- clean tungsten (110) surface, reaction MoCl5 → MoCl4* + Cl* at a full inhibitor layer of 1,2-ethanedithiol (bound by ethanedithiol → C2H4* + 2 S* + H2; 2.0 per nm²), 1.48 nm² cell: optB88-vdW//r2SCAN+rVV10 (remark: not checked against measurements; the inhibitors move aside, over an unknown barrier) ΔEr for forming the adsorbed products from the non-interacting reactants -2.46 eV
- appearance of F⁺ from gaseous HfF(OH)3 under electron impact (co-products: Hf(OH)3 + 2 e⁻): r2SCAN-D4//ωB97X-D3(BJ) (remark: not checked against measurements) 0 K thermochemical threshold energy 24.41 eV
- perovskite-type CaTiO3 in which hafnium replaces 5 of the titanium atoms in 8 formula units, one quasi-random cell, stress-free, space group P1, pseudocubic axes a ≤ b ≤ c: r2SCAN+rVV10 (remark: not checked against measurements; the cell is polar, so this may be a frozen ferroelectric's response; includes local shifts around the defects) point-charge polarization with formal ionic charges 6.0 μC cm⁻²
- am-InGaZnO4, O atom (bonded to 2 In, 1 Ga and 1 Zn; 3.78 Å from the defect) at interstitial H (charge -1; as H on metal; nearest metals Zn at 1.8 Å, Ga at 1.8 Å, In at 2.1 Å, In at 2.7 Å and Zn at 3.1 Å): HSE06 on r2SCAN geometries (remark: such values missed their lab check; a learned potential made the glass; usually not the lowest form at this charge) C_Q(¹⁷O) -1.67 MHz
- aqueous half-reaction [VO2Cl(OH)]⁻ + H2O + H⁺ + e⁻ ⇌ [VOCl(OH)2(H2O)]⁻: PBE0-D3(BJ)/SMD//B3LYP-D4 with no outer waters (remark: the same calculation in ωB97M-V/SMD missed its lab check; the method's mean absolute error on like measurements is 0.38 V) standard reduction potential vs. SHE 0.38 V
- a-Si3N4 surface bearing 4.3 NH2 groups and 4.3 NH groups per nm², reaction [C7H5O2]* + MoO2Cl2 → Cl* + [C7H5O2]MoO2Cl at a full inhibitor layer of benzoic acid (bound by PhCOOH + NH2* → C7H5O2* + NH3; 4.3 per nm²), less one molecule per cell,, 1.16 nm² cell: rev-vdW-DF2//r2SCAN+rVV10 (remark: not checked against measurements; its edge-sharing tetrahedra may be unusually reactive; one patch of a glass that a learned potential made; the slab has a lower form) energy of the separated products relative to the separated reactants 0.48 eV
- hydroxylated (-111)-oriented monoclinic HfO2 surface with 2.3 × 10¹⁴ terminal and 2.3 × 10¹⁴ bridging OH per cm², band of the O-H stretch of hydrogen-bonded OH bonded to two Hf and Mo (one mode per cell) at the reacting site after the step Mo(CO)6 → Mo(CO)5* + CO, 1.3 nm² cell: DFT-PBEsol (remark: the product may have lower forms) bond length averaged over the stretching bonds 1.065 angstrom
- In–N bond cleavage in InCl2(H2O)-NH2 (a cluster model of InN) by H3PO4 in aqueous solution, 3 further explicit waters, etchant at 1 mol/L, a path on which the metal first binds the new group: LC-ωPBE-D3(BJ)/SMD//B3LYP-D4 (remark: this method missed its lab check; the change with temperature is unreliable; the metal has fewer neighbors than in many solids, so may react far more easily than its film; the metal may hold too few waters; ωB97M-V's barriers on metals are below measured ones) log10(k_Eyring/s⁻¹) per bond at 80 °C with 1 mol/L etchant 2.6, log10(k_Eyring/s⁻¹) per bond at 160 °C with 1 mol/L etchant 4.5